DFT results

We ran DFT-r2SCAN on a Ti_Si center in Zr2Si (zirconium silicide) (I4/mcm, tetragonal) (1/8 substitution) and found that its lattice constant a is 6.626 Å, its lattice constant c is 5.378 Å, its mean distance from the doped site to its 10 nearest neighbours is 2.844 Å and its change in volume per atom is 1.411 %. We ran DFT-r2SCAN on intermetallic Mg3Y3Pd2Au (P-62m, hexagonal) and found that its lattice constant a is 7.498 Å, its lattice constant c is 4.061 Å, its density is 6.294 g/cm³, its mean distance to the nearest neighbour is 2.875 Å and its shortest distance between two atoms is 2.754 Å. When a Sb_Sn center in Sr2SnO4 (strontium tin oxide) (Pbam, orthorhombic) (1/4 substitution) is calculated with DFT-r2SCAN, the lattice constant a is 6.101 Å, the lattice constant b is 10.11 Å, the lattice constant c is 3.398 Å, the mean distance from the doped site to its 6 nearest neighbours is 2.146 Å and the change in volume per atom is 1.053 %. We ran r2SCAN+D3(BJ) on S2 Se1 Sn2 Te1 (Pm, monoclinic) and found that its lattice constant a is 6.230 Å, its lattice constant b is 3.826 Å, its lattice constant c is 6.602 Å, its density is 5.361 g/cm³, its mean distance to the nearest neighbour is 2.673 Å and its mean distance from Sn to its 6 nearest neighbours is 2.705 Å. When a Bi atom occupying an Al lattice site (site 2 of 2) in D022 titanium trialuminide (1 out of 27) is calculated with DFT-r2SCAN, the lattice constant a is 3.849 Å, the lattice constant c is 8.618 Å, the mean distance from the doped site to its 12 nearest neighbours is 2.929 Å and the change in volume per atom is 1.971 %. When intermetallic SrAg2Zn (R-3m, rhombohedral) is calculated with DFT-r2SCAN, the lattice constant a is 4.565 Å, the lattice constant c is 16.12 Å, the density is 6.312 g/cm³, the mean distance to the nearest neighbour is 2.824 Å and the shortest distance between two atoms is 2.690 Å. We ran DFT-r2SCAN on an Y_La center in LaTa2N4 (lanthanum tantalum nitride) (Cmcm, orthorhombic) (1/6 substitution) and found that its lattice constant a is 3.183 Å, its lattice constant b is 10.29 Å, its lattice constant c is 10.53 Å, its mean distance from the doped site to its 6 nearest neighbours is 2.447 Å and its change in volume per atom is -0.923 %. When a sheet of CoPtSe4 is calculated with DFT-r2SCAN, the lattice constant a is 3.507 Å, the lattice constant b is 6.110 Å and the height between the outermost atoms is 2.744 Å. We ran DFT-PBEsol on an Ag_Pd center (next to 12 Pd) in intermetallic CoPd3 (P4/mmm, tetragonal) (1/24 substitution) and found that its lattice constant a is 2.701 Å, its lattice constant c is 7.519 Å, its mean distance from the doped site to its 12 nearest neighbours is 2.768 Å and its change in volume per atom is 0.447 %. When intermetallic Nb4Mo (I4/m, tetragonal) is calculated with DFT-r2SCAN, the lattice constant a is 7.346 Å, the lattice constant c is 3.240 Å, the density is 8.883 g/cm³, the mean distance to the nearest neighbour is 2.786 Å and the shortest distance between two atoms is 2.786 Å. When In2S (indium sulfide) (R-3m, rhombohedral) is calculated with DFT-r2SCAN, the lattice constant a is 3.934 Å and the lattice constant c is 33.88 Å. We ran DFT-r2SCAN on Li substituting for Sn in cubic BaSnO3 (Pm-3m) (1 in 8) and found that its lattice constant a is 4.146 Å, its mean distance from the doped site to its 6 nearest neighbours is 2.149 Å and its change in volume per atom is 1.109 %. When a Na_Sr center in SrY2O4 (strontium yttrium oxide) (I4_1/amd, tetragonal) (1/4 substitution) is calculated with DFT-r2SCAN, the lattice constant a is 6.897 Å, the lattice constant c is 9.766 Å, the mean distance from the doped site to its 4 nearest neighbours is 2.401 Å and the change in volume per atom is -0.645 %. We ran r2SCAN+D3(BJ) on Ga5 In1 S1 Se5 (Cm, monoclinic) and found that its lattice constant a is 16.25 Å, its lattice constant b is 3.772 Å and its lattice constant c is 11.87 Å. When a 2D sheet of Ce1 H2 O6 P2 is calculated with DFT-PBEsol, the lattice constant a is 5.724 Å and the height between the outermost atoms is 6.226 Å. When SnS (P21/m) is calculated with r2SCAN+rVV10, the lattice constant a is 4.255 Å, the lattice constant b is 4.014 Å and the lattice constant c is 5.970 Å. We ran DFT-r2SCAN on a Re_Zn center in wurtzite ZnS (1/24 substitution) and found that its lattice constant a is 3.812 Å, its lattice constant c is 6.233 Å, its mean distance from the doped site to its 4 nearest neighbours is 2.317 Å and its change in volume per atom is 0.099 %. When As substituting for Ge in pyrite-type GeN2 (Pa-3) (1 in 8) is calculated with DFT-r2SCAN, the lattice constant a is 4.720 Å, the mean distance from the doped site to its 6 nearest neighbours is 2.091 Å and the change in volume per atom is 2.415 %. When a (001)-oriented film of intermetallic LaSn (thickness ≈ 13 Å) is calculated with DFT-PBEsol, the lattice constant a is 4.769 Å, the lattice constant b is 11.84 Å, the mean distance to the nearest neighbour is 3.105 Å and the height between the outermost atoms is 11.18 Å. When Nb7Mo (P4/mmm) is calculated with DFT-r2SCAN, the lattice constant a is 3.273 Å and the lattice constant c is 13.19 Å. We ran DFT-r2SCAN on a Ga_Cd center (next to 4 Te) in Cd2 S2 Te3 Zn3 (Cm, monoclinic) (1/6 substitution) and found that its lattice constant a is 7.326 Å, its lattice constant b is 4.230 Å, its lattice constant c is 17.69 Å, its mean distance from the doped site to its 4 nearest neighbours is 2.703 Å and its change in volume per atom is -0.404 %. When S1 Se5 Zn6 (Pmm2, orthorhombic) is calculated with DFT-HSE06, the lattice constant a is 4.000 Å, the lattice constant b is 12.00 Å and the lattice constant c is 5.648 Å. We ran DFT-r2SCAN on MnPt4PdAs (manganese platinum palladium arsenide) (P4/mmm, tetragonal) and found that its lattice constant a is 3.948 Å and its lattice constant c is 7.070 Å. When a Ga_Cu center (site 1 of 2) in kesterite-type Cu2ZnGeS4 (1/8 substitution) is calculated with DFT-r2SCAN, the lattice constant a is 5.365 Å, the lattice constant c is 10.64 Å and the change in volume per atom is 3.313 %. When a Ge_Si center in CaRuPtSi2 (calcium ruthenium platinum silicide) (I-4m2, tetragonal) (1/10 substitution) is calculated with DFT-r2SCAN, the lattice constant a is 4.103 Å, the lattice constant c is 10.08 Å, the mean distance from the doped site to its 5 nearest neighbours is 2.489 Å and the change in volume per atom is 0.731 %. We ran r2SCAN+D3(BJ) on a Cd_Ga center (site 2 of 4) in Ga4 S1 Se3 (P-6m2, hexagonal) (Cd doping level: 3.12%) and found that its lattice constant a is 3.730 Å, its lattice constant c is 31.50 Å, its mean distance from the doped site to its 4 nearest neighbours is 2.514 Å and its change in volume per atom is -0.137 %. When an As_Pd center in MoSi2-type Ti2Pd (1/9 substitution) is calculated with DFT-r2SCAN, the lattice constant a is 3.129 Å, the lattice constant c is 9.786 Å, the mean distance from the doped site to its 8 nearest neighbours is 2.717 Å and the change in volume per atom is 0.229 %. When In substituting for Co in CsCl-type CoSi (Pm-3m) (12.5% In) is calculated with DFT-PBEsol, the lattice constant a is 2.837 Å, the mean distance from the doped site to its 8 nearest neighbours is 2.615 Å and the change in volume per atom is 9.309 %. When P substituting for Si (site 1 of 4) in Ge3Si (P3m1) (1 in 12) is calculated with DFT-r2SCAN, the lattice constant a is 3.963 Å, the lattice constant c is 25.87 Å, the mean distance from the doped site to its 4 nearest neighbours is 2.397 Å and the change in volume per atom is -0.242 %. We ran DFT-r2SCAN on a Ti_Al center in AlB2 (aluminum boride) (P6/mmm, hexagonal) (1/24 substitution) and found that its lattice constant a is 2.989 Å, its lattice constant c is 3.280 Å, its mean distance from the doped site to its 12 nearest neighbours is 2.409 Å and its change in volume per atom is 0.069 %. We ran DFT-r2SCAN on Cr substituting for Ti in HfTi2N (Cmmm) (1 in 18) and found that its lattice constant a is 4.589 Å, its lattice constant b is 8.417 Å, its lattice constant c is 3.034 Å, its mean distance from the doped site to its 2 nearest neighbours is 1.961 Å and its change in volume per atom is -1.137 %. We ran DFT-r2SCAN on intermetallic Ti3Co2Li3 (P-62m, hexagonal) (remark: doubtful) and found that its lattice constant a is 6.856 Å.